Calculated properties

According to PBEsol, Co2AgCu (P2/m) (+2.25% isotropic strain within the (001) plane) has a magnetization M of 0.8 μ_B/atom.
According to PBE, AgCuNiSn (Pmm2) (remark: doubtful: it includes the strain energy of another functional's geometry) has an enthalpy of formation of 0.0 eV atom⁻¹.
According to PBEsol, ZrSn3C4 (P-43m) (+1.5% strain along [001], no Poisson relaxation) has an avg. NN distance rNN of 2.192 Å, a minimum first-shell distance around C of 2.188 Å and a d_max from C to its first coordination shell of 2.201 Å.
At the r²SCAN level, MnFeAu2 (Pmmm) (remark: doubtful: it includes the strain energy of another functional's geometry) shows an enthalpy of formation of -0.1 eV atom⁻¹.